Crystal	System	Functional	Remark	Result
gas-phase reaction SiH2Me2 + NH3 → SiHMe2(NH2) + H2	-	transition-state theory on ωB97M(2)//PBE0-D3(BJ)	not checked against measurements; the barrier from the reactants' complex may be much higher	common logarithm of the pseudo-unimolecular rate constant in s⁻¹ at 200 °C with the co-reactant at 100 Pa -16.6; common logarithm of the pseudo-unimolecular rate constant in s⁻¹ at 300 °C with the co-reactant at 100 Pa -13.2; common logarithm of the pseudo-unimolecular rate constant in s⁻¹ at 400 °C with the co-reactant at 100 Pa -10.8
the gas-phase reaction Ir(iPr-amd)(cod) + NH3 → Ir(NH2)(cod) + HiPr-amd	cod: 1,5-cyclooctadiene, iPr-amd: N,N'-diisopropylacetamidinato	transition-state theory on PBE0-D3(BJ)	not checked against measurements; the saddle lies below the separated products; a species has a lower, rearranged form; the barrier from the reactants' complex may be much higher	common logarithm of the pseudo-unimolecular rate constant in s⁻¹ at 200 °C with the co-reactant at 100 Pa -6.5; common logarithm of the pseudo-unimolecular rate constant in s⁻¹ at 300 °C with the co-reactant at 100 Pa -3.5; common logarithm of the pseudo-unimolecular rate constant in s⁻¹ at 400 °C with the co-reactant at 100 Pa -1.5
gas-phase reaction AlCl3 + H2O → AlCl2(OH) + HCl	-	transition-state theory on r2SCAN-D4//ωB97M-V	not checked against measurements; the saddle lies below the separated products; the reactants first form a complex; the barrier from the reactants' complex may be much higher	common logarithm of the pseudo-unimolecular rate constant in s⁻¹ at 200 °C with the co-reactant at 100 Pa 5.7; common logarithm of the pseudo-unimolecular rate constant in s⁻¹ at 300 °C with the co-reactant at 100 Pa 5.8; common logarithm of the pseudo-unimolecular rate constant in s⁻¹ at 400 °C with the co-reactant at 100 Pa 5.5
gas-phase reaction Zn(NMe2)2 + H2S → Zn(NMe2)(SH) + HNMe2	-	transition-state theory on r2SCAN-D4//PBE0-D3(BJ)	not checked against measurements; the reactants first form a complex; the barrier from the reactants' complex may be much higher	common logarithm of the pseudo-unimolecular rate constant in s⁻¹ at 200 °C with the co-reactant at 100 Pa 5.4; common logarithm of the pseudo-unimolecular rate constant in s⁻¹ at 300 °C with the co-reactant at 100 Pa 4.9; common logarithm of the pseudo-unimolecular rate constant in s⁻¹ at 400 °C with the co-reactant at 100 Pa 4.7
gas-phase reaction ZnMe2 + HF → ZnMeF + CH4	-	transition-state theory on PBE0-D3(BJ)	not checked against measurements; the barrier from the reactants' complex may be much higher	common logarithm of the pseudo-unimolecular rate constant in s⁻¹ at 200 °C with the co-reactant at 100 Pa 0.4; common logarithm of the pseudo-unimolecular rate constant in s⁻¹ at 300 °C with the co-reactant at 100 Pa 1.0; common logarithm of the pseudo-unimolecular rate constant in s⁻¹ at 400 °C with the co-reactant at 100 Pa 1.5
the gas-phase reaction TeF2 + NH3 → TeF(NH2) + HF	-	transition-state theory on PBE0-D3(BJ)	not checked against measurements; the barrier from the reactants' complex may be much higher	common logarithm of the pseudo-unimolecular rate constant in s⁻¹ at 200 °C with the co-reactant at 100 Pa -3.5; common logarithm of the pseudo-unimolecular rate constant in s⁻¹ at 300 °C with the co-reactant at 100 Pa -2.5; common logarithm of the pseudo-unimolecular rate constant in s⁻¹ at 400 °C with the co-reactant at 100 Pa -1.8
gas-phase reaction In(NMe2)3 + H2S → In(NMe2)2(SH) + HNMe2	-	transition-state theory on PBE0-D3(BJ)//ωB97M-V	not checked against measurements; the reactants first form a complex; the barrier from the reactants' complex may be much higher	common logarithm of the pseudo-unimolecular rate constant in s⁻¹ at 200 °C with the co-reactant at 100 Pa 6.2; common logarithm of the pseudo-unimolecular rate constant in s⁻¹ at 300 °C with the co-reactant at 100 Pa 5.5; common logarithm of the pseudo-unimolecular rate constant in s⁻¹ at 400 °C with the co-reactant at 100 Pa 5.0
gas-phase reaction Zr(NEt2)4 + H2O → Zr(NEt2)3(OH) + HNEt2	-	transition-state theory on ωB97M(2)//PBE0-D3(BJ)	not checked against measurements; the reactants first form a complex; the barrier from the reactants' complex may be much higher	common logarithm of the pseudo-unimolecular rate constant in s⁻¹ at 200 °C with the co-reactant at 100 Pa 2.7; common logarithm of the pseudo-unimolecular rate constant in s⁻¹ at 300 °C with the co-reactant at 100 Pa 2.5; common logarithm of the pseudo-unimolecular rate constant in s⁻¹ at 400 °C with the co-reactant at 100 Pa 2.4
the gas-phase reaction Rh(allyl)(CO)2 + NH3 → Rh(NH2)(CO)2 + propene	-	transition-state theory on CCSD(T)//PBE0-D3(BJ)	not checked against measurements; the saddle lies below the separated products; the barrier from the reactants' complex may be much higher	common logarithm of the pseudo-unimolecular rate constant in s⁻¹ at 200 °C with the co-reactant at 100 Pa -7.0; common logarithm of the pseudo-unimolecular rate constant in s⁻¹ at 300 °C with the co-reactant at 100 Pa -5.3; common logarithm of the pseudo-unimolecular rate constant in s⁻¹ at 400 °C with the co-reactant at 100 Pa -4.1
gas-phase reaction AlI3 + H2O → AlI2(OH) + HI	-	transition-state theory on r2SCAN-D4//PBE0-D3(BJ)	not checked against measurements; the saddle lies below the separated products; the reactants first form a complex; the barrier from the reactants' complex may be much higher	common logarithm of the pseudo-unimolecular rate constant in s⁻¹ at 200 °C with the co-reactant at 100 Pa 4.8; common logarithm of the pseudo-unimolecular rate constant in s⁻¹ at 300 °C with the co-reactant at 100 Pa 4.6; common logarithm of the pseudo-unimolecular rate constant in s⁻¹ at 400 °C with the co-reactant at 100 Pa 4.5
gas-phase reaction Sb(NMe2)3 + H2O → Sb(NMe2)2(OH) + HNMe2	-	transition-state theory on ωB97M-V//PBE0-D3(BJ)	not checked against measurements; the barrier from the reactants' complex may be much higher	common logarithm of the pseudo-unimolecular rate constant in s⁻¹ at 200 °C with the co-reactant at 100 Pa -0.4; common logarithm of the pseudo-unimolecular rate constant in s⁻¹ at 300 °C with the co-reactant at 100 Pa 0.1; common logarithm of the pseudo-unimolecular rate constant in s⁻¹ at 400 °C with the co-reactant at 100 Pa 0.5
gas-phase reaction TeEt2 + NH3 → TeEt(NH2) + C2H6	-	transition-state theory on r2SCAN-D4//PBE0-D3(BJ)	not checked against measurements; the barrier from the reactants' complex may be much higher	common logarithm of the pseudo-unimolecular rate constant in s⁻¹ at 200 °C with the co-reactant at 100 Pa -25.8; common logarithm of the pseudo-unimolecular rate constant in s⁻¹ at 300 °C with the co-reactant at 100 Pa -20.7; common logarithm of the pseudo-unimolecular rate constant in s⁻¹ at 400 °C with the co-reactant at 100 Pa -17.2
the gas-phase reaction CoCp2 + HF → CoCpF + CpH	-	transition-state theory on r2SCAN-D4//PBE0-D3(BJ)	not checked against measurements; the saddle lies below the separated products; a ground state's spin is unsure; the products need a change of spin; the barrier from the reactants' complex may be much higher	common logarithm of the pseudo-unimolecular rate constant in s⁻¹ at 200 °C with the co-reactant at 100 Pa -4.3; common logarithm of the pseudo-unimolecular rate constant in s⁻¹ at 300 °C with the co-reactant at 100 Pa -3.0; common logarithm of the pseudo-unimolecular rate constant in s⁻¹ at 400 °C with the co-reactant at 100 Pa -2.0
gas-phase reaction ZrCp2Me2 + H2O → ZrCpMe2(OH) + CpH	-	transition-state theory on ωB97M-V//PBE0-D3(BJ)	not checked against measurements; the barrier from the reactants' complex may be much higher	common logarithm of the pseudo-unimolecular rate constant in s⁻¹ at 200 °C with the co-reactant at 100 Pa -8.5; common logarithm of the pseudo-unimolecular rate constant in s⁻¹ at 300 °C with the co-reactant at 100 Pa -6.5; common logarithm of the pseudo-unimolecular rate constant in s⁻¹ at 400 °C with the co-reactant at 100 Pa -5.1
gas-phase reaction WMe6 + H2O → WMe5(OH) + CH4	-	transition-state theory on ωB97M-V//PBE0-D3(BJ)	not checked against measurements; the barrier from the reactants' complex may be much higher	common logarithm of the pseudo-unimolecular rate constant in s⁻¹ at 200 °C with the co-reactant at 100 Pa -3.1; common logarithm of the pseudo-unimolecular rate constant in s⁻¹ at 300 °C with the co-reactant at 100 Pa -2.2; common logarithm of the pseudo-unimolecular rate constant in s⁻¹ at 400 °C with the co-reactant at 100 Pa -1.6
gas-phase reaction SiHMe(OEt)2 + HF → SiMeF(OEt)2 + H2	-	transition-state theory on r2SCAN-D4//PBE0-D3(BJ)	not checked against measurements; the barrier from the reactants' complex may be much higher	common logarithm of the pseudo-unimolecular rate constant in s⁻¹ at 200 °C with the co-reactant at 100 Pa -6.4; common logarithm of the pseudo-unimolecular rate constant in s⁻¹ at 300 °C with the co-reactant at 100 Pa -4.9; common logarithm of the pseudo-unimolecular rate constant in s⁻¹ at 400 °C with the co-reactant at 100 Pa -3.8
gas-phase reaction SiH3(NiPr2) + H2O → SiH2(NiPr2)(OH) + H2	-	transition-state theory on CCSD(T)//PBE0-D3(BJ)	not checked against measurements; the barrier from the reactants' complex may be much higher	common logarithm of the pseudo-unimolecular rate constant in s⁻¹ at 200 °C with the co-reactant at 100 Pa -14.0; common logarithm of the pseudo-unimolecular rate constant in s⁻¹ at 300 °C with the co-reactant at 100 Pa -11.3; common logarithm of the pseudo-unimolecular rate constant in s⁻¹ at 400 °C with the co-reactant at 100 Pa -9.4
gas-phase reaction Ga(NEtMe)3 + H2S → Ga(NEtMe)2(SH) + HNEtMe	-	transition-state theory on ωB97M(2)//PBE0-D3(BJ)	not checked against measurements; the reactants first form a complex; the barrier from the reactants' complex may be much higher	common logarithm of the pseudo-unimolecular rate constant in s⁻¹ at 200 °C with the co-reactant at 100 Pa 1.6; common logarithm of the pseudo-unimolecular rate constant in s⁻¹ at 300 °C with the co-reactant at 100 Pa 1.6; common logarithm of the pseudo-unimolecular rate constant in s⁻¹ at 400 °C with the co-reactant at 100 Pa 1.5
gas-phase reaction CoCl2 + SiH4 → CoHCl + SiH3Cl	-	transition-state theory on r2SCAN-D4//PBE0-D3(BJ)	not checked against measurements; the saddle lies below the separated products; oxidative addition wasn't searched	common logarithm of the pseudo-unimolecular rate constant in s⁻¹ at 200 °C with the co-reactant at 100 Pa -2.8; common logarithm of the pseudo-unimolecular rate constant in s⁻¹ at 300 °C with the co-reactant at 100 Pa -1.6; common logarithm of the pseudo-unimolecular rate constant in s⁻¹ at 400 °C with the co-reactant at 100 Pa -0.8
gas-phase reaction AlH3(NEtMe2) + NH3 → AlH2(NH2)(NEtMe2) + H2	-	transition-state theory on PBE0-D3(BJ)	not checked against measurements; the barrier from the reactants' complex may be much higher	common logarithm of the pseudo-unimolecular rate constant in s⁻¹ at 200 °C with the co-reactant at 100 Pa -4.8; common logarithm of the pseudo-unimolecular rate constant in s⁻¹ at 300 °C with the co-reactant at 100 Pa -3.5; common logarithm of the pseudo-unimolecular rate constant in s⁻¹ at 400 °C with the co-reactant at 100 Pa -2.6
gas-phase reaction Ti(C5Me5)(OMe)3 + NH3 → Ti(NH2)(OMe)3 + C5Me5H	-	transition-state theory on ωB97M-V//PBE0-D3(BJ)	not checked against measurements; the barrier from the reactants' complex may be much higher	common logarithm of the pseudo-unimolecular rate constant in s⁻¹ at 200 °C with the co-reactant at 100 Pa -15.6; common logarithm of the pseudo-unimolecular rate constant in s⁻¹ at 300 °C with the co-reactant at 100 Pa -12.4; common logarithm of the pseudo-unimolecular rate constant in s⁻¹ at 400 °C with the co-reactant at 100 Pa -10.2
gas-phase reaction W(NEtMe)6 + H2O → W(NEtMe)5(OH) + HNEtMe	-	transition-state theory on ωB97M-V//PBE0-D3(BJ)	not checked against measurements; the barrier from the reactants' complex may be much higher	common logarithm of the pseudo-unimolecular rate constant in s⁻¹ at 200 °C with the co-reactant at 100 Pa -19.1; common logarithm of the pseudo-unimolecular rate constant in s⁻¹ at 300 °C with the co-reactant at 100 Pa -15.6; common logarithm of the pseudo-unimolecular rate constant in s⁻¹ at 400 °C with the co-reactant at 100 Pa -13.0
the gas-phase reaction SiH3Cl + H2O → SiH2Cl(OH) + H2	-	transition-state theory on PBE0-D3(BJ)	not checked against measurements; the barrier from the reactants' complex may be much higher	common logarithm of the pseudo-unimolecular rate constant in s⁻¹ at 200 °C with the co-reactant at 100 Pa -10.3; common logarithm of the pseudo-unimolecular rate constant in s⁻¹ at 300 °C with the co-reactant at 100 Pa -8.0; common logarithm of the pseudo-unimolecular rate constant in s⁻¹ at 400 °C with the co-reactant at 100 Pa -6.3
gas-phase reaction BH3 + HF → BH2F + H2	-	transition-state theory on r2SCAN-D4//PBE0-D3(BJ)	not checked against measurements; the barrier from the reactants' complex may be much higher	common logarithm of the pseudo-unimolecular rate constant in s⁻¹ at 200 °C with the co-reactant at 100 Pa 2.0; common logarithm of the pseudo-unimolecular rate constant in s⁻¹ at 300 °C with the co-reactant at 100 Pa 2.3; common logarithm of the pseudo-unimolecular rate constant in s⁻¹ at 400 °C with the co-reactant at 100 Pa 2.5
the gas-phase reaction AlCl3 + HF → AlFCl2 + HCl	-	transition-state theory on ωB97M-V//PBE0-D3(BJ)	not checked against measurements; the saddle lies below the separated products; the reactants first form a complex; the barrier from the reactants' complex may be much higher; at the collision or kT/h limit	common logarithm of the pseudo-unimolecular rate constant in s⁻¹ at 200 °C with the co-reactant at 100 Pa 7.0
gas-phase reaction Ir(MeCp)(CO)2 + NH3 → Ir(NH2)(CO)2 + MeCpH	-	transition-state theory on CCSD(T)//PBE0-D3(BJ)	not checked against measurements; the saddle lies below the separated products; the barrier from the reactants' complex may be much higher	common logarithm of the pseudo-unimolecular rate constant in s⁻¹ at 200 °C with the co-reactant at 100 Pa -11.3; common logarithm of the pseudo-unimolecular rate constant in s⁻¹ at 300 °C with the co-reactant at 100 Pa -9.0; common logarithm of the pseudo-unimolecular rate constant in s⁻¹ at 400 °C with the co-reactant at 100 Pa -7.3
gas-phase reaction Ru(MeCp)(dmpd) + H2 → Ru(dmpd)H + MeCpH	dmpd: 2,4-dimethylpentadienyl	transition-state theory on CCSD(T)//PBE0-D3(BJ)	not checked against measurements; the saddle lies below the separated products; oxidative addition wasn't searched	common logarithm of the pseudo-unimolecular rate constant in s⁻¹ at 200 °C with the co-reactant at 100 Pa -23.6; common logarithm of the pseudo-unimolecular rate constant in s⁻¹ at 300 °C with the co-reactant at 100 Pa -17.7; common logarithm of the pseudo-unimolecular rate constant in s⁻¹ at 400 °C with the co-reactant at 100 Pa -13.5
gas-phase reaction Zn(OMe)2 + NH3 → Zn(NH2)(OMe) + MeOH	-	transition-state theory on CCSD(T)//PBE0-D3(BJ)	not checked against measurements; the saddle lies below the separated products; the reactants first form a complex; the barrier from the reactants' complex may be much higher	common logarithm of the pseudo-unimolecular rate constant in s⁻¹ at 200 °C with the co-reactant at 100 Pa 4.0; common logarithm of the pseudo-unimolecular rate constant in s⁻¹ at 300 °C with the co-reactant at 100 Pa 3.8; common logarithm of the pseudo-unimolecular rate constant in s⁻¹ at 400 °C with the co-reactant at 100 Pa 3.6
the gas-phase reaction TaCl5 + H2O → TaCl4(OH) + HCl	-	transition-state theory on ωB97M-V//PBE0-D3(BJ)	not checked against measurements; the barrier from the reactants' complex may be much higher	common logarithm of the pseudo-unimolecular rate constant in s⁻¹ at 200 °C with the co-reactant at 100 Pa 2.1; common logarithm of the pseudo-unimolecular rate constant in s⁻¹ at 300 °C with the co-reactant at 100 Pa 2.3; common logarithm of the pseudo-unimolecular rate constant in s⁻¹ at 400 °C with the co-reactant at 100 Pa 2.4
gas-phase reaction Sn(OtBu)4 + H2S → Sn(OtBu)3(SH) + tBuOH	-	transition-state theory on PBE0-D3(BJ)	not checked against measurements; the barrier from the reactants' complex may be much higher	common logarithm of the pseudo-unimolecular rate constant in s⁻¹ at 200 °C with the co-reactant at 100 Pa 0.0; common logarithm of the pseudo-unimolecular rate constant in s⁻¹ at 300 °C with the co-reactant at 100 Pa 0.4; common logarithm of the pseudo-unimolecular rate constant in s⁻¹ at 400 °C with the co-reactant at 100 Pa 0.7
gas-phase reaction Sn(OtBu)4 + H2O → Sn(OH)(OtBu)3 + tBuOH	-	transition-state theory on ωB97M-V//PBE0-D3(BJ)	not checked against measurements; the saddle lies below the separated products; the barrier from the reactants' complex may be much higher	common logarithm of the pseudo-unimolecular rate constant in s⁻¹ at 200 °C with the co-reactant at 100 Pa 0.8; common logarithm of the pseudo-unimolecular rate constant in s⁻¹ at 300 °C with the co-reactant at 100 Pa 1.1; common logarithm of the pseudo-unimolecular rate constant in s⁻¹ at 400 °C with the co-reactant at 100 Pa 1.3
gas-phase reaction Sr(C5Me5)2 + NH3 → Sr(C5Me5)(NH2) + C5Me5H	-	transition-state theory on r2SCAN-D4//PBE0-D3(BJ)	not checked against measurements; the saddle lies below the separated products; the barrier from the reactants' complex may be much higher	common logarithm of the pseudo-unimolecular rate constant in s⁻¹ at 200 °C with the co-reactant at 100 Pa -4.3; common logarithm of the pseudo-unimolecular rate constant in s⁻¹ at 300 °C with the co-reactant at 100 Pa -2.0; common logarithm of the pseudo-unimolecular rate constant in s⁻¹ at 400 °C with the co-reactant at 100 Pa -1.3